Calculated properties

When Ga-site Fe complexed with a Ga-site vacancy in wurtzite GaN (net spin 6 μB at charge -2 and 5 μB at charge -3, in a metastable form at charge -3) is calculated with HISS (remark: the spin is unsure; such values missed their lab check), the PL band width W(0 K) for electron capture by the -2 state is 0.46 eV and the full width at half maximum of the emission band at 0 K for hole capture at charge -3 is 0.44 eV. We ran r2SCAN on substitutional Sc in C (Fd3̄m, cubic) (net spin 1 μB at charge 0 and 0 μB at charge -1) (remark: such values missed their lab check) and found that its PL band width W(0 K) for electron capture by the 0 state is 0.19 eV. When Zn-site Cu complexed with a Zn-site vacancy in wurtzite ZnO (P6₃mc, hexagonal) (net spin 3 μB at charge 0 and 2 μB at charge -1) is calculated with r2SCAN (remark: such values missed their lab check), the PL band width W(0 K) for electron capture by the 0 state is 0.30 eV. We ran r2SCAN on N-site O complexed with H at an interstitial site in wurtzite AlN (P6₃mc, hexagonal) (net spin 1 μB at charge +1 and 0 μB at charge 0) (remark: one charge is never the lowest (negative U); such values missed their lab check) and found that its PL band width W(0 K) for electron capture by the +1 state is 0.80 eV. When substitutional Ga complexed with Mn at an interstitial site in c-Si (net spin 5 μB at charge +1 and 4 μB at charge 0) is calculated with r2SCAN (remark: such values missed their lab check), the full width at half maximum of the emission band at 0 K for hole capture at charge 0 is 0.10 eV. We ran HISS on Hf-site W in ferroelectric orthorhombic HfO₂ (net spin 1 μB at charge +1 and 2 μB at charge 0) (remark: such values missed their lab check) and found that its PL band width W(0 K) for electron capture by the +1 state is 0.58 eV and its full width at half maximum of the emission band at 0 K for hole capture at charge 0 is 0.56 eV. We ran HSE06 on Ga on Mg's site in MgO (Fm-3m) (net spin 1 μB at charge 0 and 0 μB at charge -1) (remark: one charge is never the lowest (negative U); such values missed their lab check) and found that its full width at half maximum of the emission band at 0 K for hole capture at charge -1 is 0.75 eV. We ran r2SCAN on Si-site As complexed with H at an interstitial site in 4H-SiC (P6₃mc, hexagonal) (on the quasi-cubic site of Si, net spin 1 μB at charge +1 and 0 μB at charge 0, in a metastable form at charge 0) (remark: one charge is never the lowest (negative U); such values missed their lab check) and found that its PL band width W(0 K) for electron capture by the +1 state is 0.42 eV. We ran DD-r²SCAN on O-site Cl in monoclinic ZrO₂ (on the O site with 3 Zr neighbours at a mean 2.09 Å, net spin 1 μB at charge 0 and 0 μB at charge -1) (remark: a lower electronic state was found; the host also self-traps holes; such values missed their lab check) and found that its full width at half maximum of the emission band at 0 K for hole capture at charge -1 is 0.48 eV. When C on Si's site next to a vacancy of N in β-Si3N4 (P63/m) (on the N site with 3 Si neighbours at a mean 1.74 Å, net spin 1 μB at charge -2 and 0 μB at charge -3, in a metastable form at charge -2) is calculated with HSE06 (remark: it has rearranged away from the named sites; the same atoms are lower as another defect; such values missed their lab check), the PL band width W(0 K) for electron capture by the -2 state is 0.54 eV and the full width at half maximum of the emission band at 0 K for hole capture at charge -3 is 0.68 eV. When C on Al's site in alpha-Al2O3 (R-3c) (net spin 1 μB at charge -2 and 2 μB at charge -3) is calculated with HSE06 (remark: one charge is never the lowest (negative U); the spin is unsure; such values missed their lab check), the full width at half maximum of the emission band at 0 K for hole capture at charge -3 is 0.71 eV. When B-site Co in BN (F4̄3m, cubic) (net spin 2 μB at charge 0 and 3 μB at charge -1) is calculated with DD-r²SCAN (remark: such values missed their lab check), the PL band width W(0 K) for electron capture by the 0 state is 0.60 eV and the full width at half maximum of the emission band at 0 K for hole capture at charge -1 is 0.55 eV. We ran HISS on a Si-site vacancy complexed with O at an interstitial site in zinc-blende SiGe (an ordered alloy, net spin 0 μB at charge 0 and 1 μB at charge -1) (remark: the same atoms are lower as another defect; such values missed their lab check) and found that its PL band width W(0 K) for electron capture by the 0 state is 0.11 eV and its full width at half maximum of the emission band at 0 K for hole capture at charge -1 is 0.10 eV. When Ge-site Co in tetragonal GeO₂ (net spin 2 μB at charge -1 and 3 μB at charge -2, in a metastable form at charge -1) is calculated with HSE06 (remark: a lower electronic state was found; such values missed their lab check), the full width at half maximum of the emission band at 0 K for hole capture at charge -2 is 0.63 eV. When Pd on Cd's site in zinc-blende CdTe (F-43m) (net spin 2 μB at charge 0 and 1 μB at charge -1) is calculated with HISS (remark: such values missed their lab check), the PL band width W(0 K) for electron capture by the 0 state is 0.11 eV and the full width at half maximum of the emission band at 0 K for hole capture at charge -1 is 0.11 eV. We ran r2SCAN on Zr-site Y complexed with H at an interstitial site in HfZrO₄ (Pc, monoclinic) (net spin 0 μB at charge 0 and 1 μB at charge -1) (remark: one charge is never the lowest (negative U); one charge would lose its carrier to a band; the host also self-traps holes; such values missed their lab check) and found that its full width at half maximum of the emission band at 0 K for hole capture at charge -1 is 0.64 eV. When H at an interstitial site in bromellite (BeO) (net spin 1 μB at charge 0 and 0 μB at charge -1) is calculated with HSE06 (remark: one charge is never the lowest (negative U); such values missed their lab check), the PL band width W(0 K) for electron capture by the 0 state is 1.10 eV and the full width at half maximum of the emission band at 0 K for hole capture at charge -1 is 1.07 eV. When In-site Hf complexed with an O-site vacancy in bixbyite In₂O₃ (Ia3̄, cubic) (on the In site with 6 O neighbours at a mean 2.19 Å, net spin 1 μB at charge +2 and 0 μB at charge +1) is calculated with HSE06 (remark: the pair isn't bound at some charges; the host also self-traps holes; such values missed their lab check), the full width at half maximum of the emission band at 0 K for hole capture at charge +1 is 0.41 eV. When O-site F in cubic Y₂O₃ (Ia3̄, cubic) (net spin 1 μB at charge 0 and 0 μB at charge -1, in a metastable form at charge 0) is calculated with DD-r²SCAN (remark: it has rearranged away from the named sites; the host also self-traps holes; such values missed their lab check), the full width at half maximum of the emission band at 0 K for hole capture at charge -1 is 0.48 eV. We ran r2SCAN on Si-site B complexed with Si-site Ge in alpha-quartz SiO₂ (P3₂21, trigonal) (net spin 1 μB at charge -2 and 0 μB at charge -3, in a metastable form at charge -2) (remark: it has rearranged away from the named sites; one charge is never the lowest (negative U); the pair isn't bound at some charges; an unsure charge correction; such values missed their lab check) and found that its PL band width W(0 K) for electron capture by the -2 state is 0.67 eV and its full width at half maximum of the emission band at 0 K for hole capture at charge -3 is 0.59 eV. We ran HISS on In-site Cr in zinc-blende InP (F4̄3m, cubic) (net spin 3 μB at charge 0 and 4 μB at charge -1) (remark: such values missed their lab check) and found that its PL band width W(0 K) for electron capture by the 0 state is 0.15 eV and its full width at half maximum of the emission band at 0 K for hole capture at charge -1 is 0.15 eV. We ran DD-r²SCAN on B on Ge's site next to a vacancy of Ge in diamond-cubic Ge (Fd-3m) (net spin 1 μB at charge -2 and 0 μB at charge -3) (remark: the pair isn't bound at some charges; less sure for a partly filled level; depends on the cell's size; such values missed their lab check) and found that its full width at half maximum of the emission band at 0 K for hole capture at charge -3 is 0.06 eV. When an Al-site vacancy in rhombohedral LaAlO₃ (net spin 2 μB at charge +1 and 1 μB at charge 0, in a metastable form at charge 0) is calculated with DD-r²SCAN (remark: the same atoms are lower as another defect; such values missed their lab check), the PL band width W(0 K) for electron capture by the +1 state is 0.58 eV.